Task: estimate the DFT (PBE) result for a (001) film of CoSi (about 9 Å thick, with Ni for the outermost Co).
Answer: workfunction 4.66 eV

Task: estimate the r2SCAN+SOC result for the (010) face of PtNiSi2 (Pmc2_1, No. 26) (17.3 Å thick film).
Answer: workfunction 4.72 eV

Task: estimate the r2SCAN+D3(BJ)+SOC result for a (10-10) film of TaMo3N4 (about 7 Å thick).
Answer: workfunction 4.57 eV

Q: What does DFT (PBE) give for the (100) face of GaSb (I-4m2, No. 119) (16.4 Å thick film)?
A: The workfunction is 4.16 eV.
Experimentally, GaSb (F-43m) has a work function of 4 eV (single crystal, (100) face, p-type).

Q: What does DFT (PBEsol) give for the (11-20) face of CoAl2 (P-3m1, No. 164) (4.1 Å thick film)?
A: The workfunction is 4.25 eV.

Task: estimate the DFT (PBEsol) result for the (101) surface of SrCo2P2 (I4/mmm) (10.6 Å film).
Answer: workfunction 4.44 eV

Task: estimate the vdW-DF-cx result for the (11-20) surface of PdNi2 (P-3m1) (6.6 Å film).
Answer: workfunction 4.36 eV

Q: What does DFT-LDA give for the (11-20) face of PtCuAl3 (P3m1, No. 156) (4.2 Å thick film)?
A: The workfunction is 4.62 eV.